First-principles data

revTPSS predicts that monoclinic Rb2SrZn2Se2S2 (#8) has a computed electronic band gap of 2.02 eV.
r2SCAN+rVV10 gives WMn2 (Fd-3m) an average DOS within approximately ±0.4 eV of the Fermi level of 1.182 states/eV per atom.
HSE predicts that the (0 0 1) face of monoclinic Sc3Au2Ga4 (#12) (21.9 Å slab) has a computed electronic band gap of 0.00 eV.
r2SCAN+rVV10 predicts that TaMo3ReS10 (Cm) (remark: doubtful: it includes the strain energy of another functional's geometry) has a formation energy from the elements of -1.04 eV atom⁻¹.
HSE gives a neutral Zr vacancy (4-fold site) in Zr3Ge (P1) (32-atom cell, Zr-rich) (remark: doubtful: it includes the strain energy of another functional's geometry) a defect formation energy of 3.27 eV.
ωB97X gives the neutral hydrogen vacancy (V_H) in hexagonal LiF2H (#194) (supercell of 32 atoms) (remark: doubtful) a computed largest gap near E_F of 9.678 eV.
SevenNet-l3i5 (machine-learned potential) predicts that a neutral gallium self-interstitial (Ga_i) in tetragonal GaBAs2 (#122) (64-atom supercell, elemental reference states) has a defect formation energy of 2.45 eV.
HSE gives the (11-20) face of rhombohedral MgTiN2 (#166) (7.5 Å slab) a specific surface energy of 2.73 J/m^2.